First-principles data

polar Pca2_1 Hf0.5Zr0.5O2(001) slab between the Ti faces of two TiN(111) electrodes shorted together, 8 cation planes thick, ordered alloy, rock-salt TiN strained to fit the film, abrupt single-domain model, polarization counted from cubic fluorite, with Sc in place of all the outermost cations and 1/2 O removed for each outermost cation at its top interface, polarized toward the top interface, planes counted from the interface that the polarization points away from by r2SCAN+rVV10 (remark: not checked against measurements; the film became distorted at an interface) → DOS at the Fermi level in cation layer 7 0.020 per eV per cation, DOS at the Fermi level in cation layer 8 0.15 per eV per cation
shorted capacitor of wurtzite Al0.67Sc0.33N (0001) on Pt(111) and under Zr-ended ZrN(111), 8 cation planes thick, ordered alloy with zigzag chains of the rarer cation, fcc Pt and rock-salt ZrN strained to fit the film, abrupt single-domain model, polarized away from the top interface, planes counted from the interface that the polarization points away from by r2SCAN+rVV10 (remark: not checked against measurements) → DOS at the Fermi level in cation layer 7 0.010 per eV per cation, DOS at the Fermi level in cation layer 8 0.020 per eV per cation
parallel-plate capacitor of wurtzite-type Al0.67Sc0.33N(0001) with both Al(111) plates grounded, 8 cation planes thick, ordered alloy with zigzag chains of the rarer cation, fcc Al strained to fit the film, abrupt single-domain model, polarized from bottom to top, with one N vacancy in the outermost layer at the bottom interface, one per 55 Å², neutral cell, planes counted from the interface that the polarization points away from by r2SCAN+rVV10 (remark: not checked against measurements; an electrode reconstructed) → DOS at the Fermi level in cation layer 7 0.0077 per eV per cation, DOS at the Fermi level in cation layer 8 0.056 per eV per cation
(0001)-oriented wurtzite Al0.67Sc0.33N between short-circuited iridium-terminated IrAl(001) electrodes, 8 cation planes thick, ordered alloy with zigzag chains of the rarer cation, CsCl-type IrAl strained to fit the film, abrupt single-domain model, polarized from bottom to top, with one N moved from the film's outermost layer into the electrode at the bottom interface, one per 83 Å², neutral cell, planes counted from the interface that the polarization points away from by r2SCAN+rVV10 (remark: not checked against measurements; the electrode is strained by up to 5.7%) → DOS at the Fermi level in cation layer 7 0.016 per eV per cation, DOS at the Fermi level in cation layer 8 0.040 per eV per cation
parallel-plate capacitor of wurtzite-type Al0.67Sc0.33N(0001) with both Pt(111) plates grounded, 8 cation planes thick, ordered alloy with zigzag chains of the rarer cation, fcc Pt strained to fit the film, abrupt single-domain model, with Mo in place of the metal of the electrode's first plane at its top interface, polarized toward the top interface, planes counted from the interface that the polarization points away from by r2SCAN+rVV10 (remark: not checked against measurements; an electrode reconstructed) → DOS at the Fermi level in cation layer 7 0.0095 per eV per cation, DOS at the Fermi level in cation layer 8 0.041 per eV per cation